First-principles data

| Compound | Symmetry | Method | Remark | Bulk modulus B_0 [GPa] |
|---|---|---|---|---|
| Y₄ZnGa₃ | P4/mmm, tetragonal | PET-OMat-S (machine-learned potential) | - | 63 |
| ZrPtGe | F4̄3m, cubic | MACE-MPA-0 (machine-learned potential) | - | 164 |
| TiCuZnAl | F4̄3m, cubic | PBEsol | - | 131 |
| MgHgPb₂As₃P | P1, triclinic | PET-OMAD-S+D3(BJ) (machine-learned potential) | - | 49 |
| ordered Sn₀.₁Ge₀.₁Si₀.₈ | Cm, monoclinic | GFN1-xTB (tight binding) | - | 83 |
| YRhPtZn | F4̄3m, cubic | SevenNet-0 (machine-learned potential) | doubtful: the cell is unstable against strain in DFT | 128 |
| KLaTi₂O₆ | C2/m, monoclinic | MACE-MPA-0 (machine-learned potential) | - | 91 |
| Y₂PtAg | Fm3̄m, cubic | r2SCAN | - | 97 |
| YMoB₄ | P6/mmm, hexagonal | PBEsol | - | 238 |
| Ag₂HgSiTe₄ | I4̄2m, tetragonal | PBEsol | - | 48 |
| CuAgGe4P6 | Cm | PBEsol | - | 83 |
| MgSc₂Sn | P4/mmm, tetragonal | HSE06 | - | 67 |